Task: estimate the ωB97M-V/SMD//B3LYP-D4 result for hydrolysis of the Si–N bond in the silicon nitride cluster model SiF3-NHSi(OH)3 by water in aqueous solution (3 additional explicit water molecules, pure water, associative mechanism) (remark: this method missed its lab check; ωB97M-V's Si-N barriers are far below those from measured etch rates).
Answer: largest free energy barrier at 25 °C measured from the reactants or any preceding minimum 17.9 kJ/mol and log10 of the Eyring rate constant per bond (s⁻¹) in pure water at 25 °C 9.7

Q: What does r²SCAN-D4/SMD//B3LYP-D4 give for the aqueous cleavage of the Ga-O bond of GaF2(H2O)-OGa(OH)2(H2O) (a cluster model of Ga2O3) by HF2⁻ (3 further explicit waters, etchant at 1 mol/L, a path on which the metal first binds the new group) (remark: this method missed its lab check; includes the metal's uptake of water; the metal may hold too few waters; forms with a further bridge, which can be much lower, were left out)?
A: The G(reactant complex) − G(separated reactants) at 25 °C is -44.2 kJ/mol and the free energy of intermediate 1 (bond not yet cleaved, new ligand other than water bound to the metal) at 25 °C with respect to the separated reactants is -61.8 kJ/mol.

Q: What does DD-r²SCAN give for the Si_Al–Si_Al complex in corundum (aluminum(III) oxide) (charge-state-specific ground-state geometry) (remark: not checked against measurements)?
A: The V_rel (q = -2, EF = VBM) is 20.9 Å³, the relaxation volume in charge state -2 with the Fermi level at the conduction band minimum is 4.8 Å³, the change in formation energy per unit tensile biaxial strain in the (001) plane for charge state -2 with the Fermi level at the valence band maximum is -787 meV/% and the linear coefficient of E_f(ε) for uniaxial stress in the [100] direction, ε > 0 in tension, charge state -2, εF at the VBM is -278 meV/%.

Task: estimate the r²SCAN result for an added carbon atom in amorphous Ta2N (one cell, most favorable site, Ta–2.15/2.16/2.18/2.22/2.25/2.30 Å, ZPE neglected) (remark: not checked against measurements; a most stable site has a host atom moved to another place, and a lower one may have been missed; a learned potential made the glass).
Answer: heat of solution per atom at the most favorable site, relative to diamond -1.83 eV

Task: estimate the r²SCAN result for the Y_Al–Si_Al complex in aluminium nitride (AlN) (q = -1) (remark: such values missed their lab check, which had only other elements).
Answer: defect-induced change in the 2p binding energy of one aluminum atom 2.4 Å from the center of the defect (initial-state model, relative to the perfect crystal) -0.73 eV, defect-induced change in the 2p binding energy of one aluminum atom 2.7 Å from the center of the defect (initial-state model, relative to the perfect crystal) -0.30 eV, defect-induced change in the 2p binding energy of one aluminum atom 2.8 Å from the center of the defect (initial-state model, relative to the perfect crystal) -0.45 eV, defect-induced change in the 2p binding energy of one aluminum atom 3.4 Å from the center of the defect (initial-state model, relative to the perfect crystal) -0.51 eV, initial-state Al 2p BE shift vs. pristine bulk (one atom at 3.5 Å from the defect center, lower-valued of 2 distinct environments there) -0.45 eV and initial-state Al 2p core-level binding energy shift relative to the pristine crystal for an atom 3.5 Å from the defect center (higher value of 2 inequivalent site types at that distance) -0.28 eV

Q: What does TASK give for 2 F added to a regular As-As bond near the interface of Al2O3 on the As-terminated (001) face of GaAs (1.0 Å below the upper Al2O3/As-terminated GaAs(001) interface (interface 1), in the GaAs) (remark: one site in one model; one charge is only metastable; the passivant doesn't stay bonded at the defect; the defect moves or rebonds away from this site; the same calculation in HSE06 missed its lab check)?
A: The 0/-2 CTL relative to the GaAs VBM is -1.18 eV and the -1/-2 CTL relative to the GaAs VBM is -2.67 eV.

Q: What does GGA-PBEsol give for the band of the Ir-Si stretch of Si bonded to three C and Ir (mixed with the skeletal bend at Si bonded to three C and Ir; one mode per cell) at the reacting site after the step SiHMe3 → SiMe3* + H* on bare Ir(111) surface (in-plane cell area of 1.0 nm²) (remark: not checked against measurements; the product may have lower forms)?
A: The out-of-plane IR intensity per cell is 11 km/mol.

Q: What does r²SCAN+rVV10 give for a free-standing (210)-cut slab of Pbca TiO2 (brookite) containing 4 layers of metal atoms (indexed with a = 9.2 Å, b = 5.4 Å, c = 5.1 Å, coverage of 4 HF per 73 Å² on each surface) (remark: not checked against measurements)?
A: The effective coordination number in cation layer 1 from the surface, averaged over both faces is 5.7 and the effective coordination number in cation layer 2 from the surface, averaged over both faces is 5.7.

Q: What does r²SCAN on r²SCAN+rVV10 geometries give for a Cl atom (in Cl2HSi; bonded to Si) of reacted SiHCl3 (split into Cl2HSi (on N and Si) and Cl (on Si)) on bare (0001)-oriented β-Si3N4 surface (areal coverage of 0.67 per square nanometer) (remark: the surface is metastable, as it has a lower form; other products may be lower)?
A: The Bader effective charge of chlorine in the ground state is -0.73 e, the Bader charge on core-ionised Cl, counting the hole's positive charge is 0.03 e and the ΔN_Bader of the adsorbate (core-hole state minus ground state, overestimates charge transfer) is 0.21.

Task: estimate the r²SCAN result for Mn substituting for Ga at the As core of the full 60° dislocation in gallium monoarsenide (GaAs) in No. 216 (Burgers vector 1/2⟨110⟩, line along ⟨110⟩, glide plane (111), core structure: glide set, with a 5/7 ring and a single period, one defect per 16.0 Å of line).
Answer: shortest interatomic distance to Mn at the core in charge state -1 2.54 Å, Löwdin charge on Mn at the dislocation core in charge state -1 1.10 e, Hirshfeld-projected atomic moment of manganese at the dislocation core for defect charge -1 4.49 μ_B, distance r from the core center, most stable site, charge state -1 3.8 Å and excess Voronoi volume of its most stable site in the clean dislocation core, for charge state -1 10.9 %

Q: What does RPBE on r²SCAN geometries give for one impact of a neutral 50 eV Ar atom on fluorinated monoclinic HfO2(-111), with 18.3 F per nm², after adding 6.1 HF per nm² (perpendicular impact, aimed 1.12 Å laterally from a H atom 2.2 Å beneath the top and 0.58 Å from an O atom 2.9 Å beneath the top, 0 K slab, at the instant of greatest force on the projectile) (remark: not checked against measurements; one trajectory, not a mean)?
A: The potential energy referenced to the undisturbed surface and a distant projectile is 17.39 eV.

Q: What does r²SCAN give for an N dangling bond (backed by three Si) near the interface of Si3N4 on Si(111) (5.2 Å into the amorphous Si3N4 from interface 1, total charge 0, reaction: N-H + H′2 → N-H′ + HH′) (remark: one path at one site in one model; not checked against measurements)?
A: The initial-state energy relative to the isolated neutral passivated site and gas-phase H2 is 0.61 eV, the E(TS) w.r.t. isolated passivated site (q = 0) + gas-phase H2 is 2.13 eV and the FS energy vs. lone neutral passivated center and H2(g) is 0.61 eV.

Q: What does DD-RSH-CAM give for a vanadium-for-Ga substitution in ordered Ga0.25Al0.75P in No. 215 (ordered phase of the alloy) (remark: this method missed its lab check)?
A: The max. stable charge state q is 0.00 e and the lowest stable net charge is -1 e.

Task: estimate the rev-vdW-DF2//r²SCAN+rVV10 result for the reaction O-H* + ZrCp(NMe2)3 → O-Zr(C5H5)(NMe2)2* + HNMe2 (first ligand exchange) on hydroxylated monoclinic ZrO2(-111) with 2.3 singly coordinated (terminal) OH, 2.3 bridging OH and 2.3 H2O per nm² (A = 1.33 nm² per surface cell) (remark: r2SCAN+rVV10 missed its lab check on barriers; a lower path may exist; includes a rearrangement after desorption).
Answer: energetic span of the reaction path, desorption included (largest rise from any state to a later one) 0.19 eV

Task: estimate the r²SCAN+rVV10 result for the reaction Si-O + CH3OH → Si-OCH3 + H-O of one molecule with one Si-O bond in porous organosilicate glass (SiCOH) with a CH3:Si ratio of 2:3 (Si27C18O45H54 model) (at one 1.63 Å bond picked for a low product, with the attacked Si bonded to 3 O and 1 C, and the leaving O to 2 Si at an angle of 138° to the bond, in the product) (remark: the glass is a bond-switching model).
Answer: distance between the attacked Si and the leaving O 3.70 Å, separation between the Si under attack and the incoming molecule's O 1.65 Å, O–H distance (O from the molecule, H the transferred atom) 1.73 Å and distance between the leaving O and the transferred H 0.98 Å

Q: What does LAK on r²SCAN geometries give for an O atom (bonded to 4 Zn; 3.74 Å from the defect) at interstitial H (charge +1; as a hydroxyl; nearest metals Zn at 2.3 Å, Zn at 2.5 Å, Zn at 2.5 Å, Zn at 2.6 Å and Zn at 2.7 Å) in amorphous gallium-zinc oxide (1:5 Ga:Zn) (remark: such values missed their lab check; a learned potential made the glass)?
A: The electric quadrupole coupling constant C_Q of the O-17 nucleus is 1.63 MHz.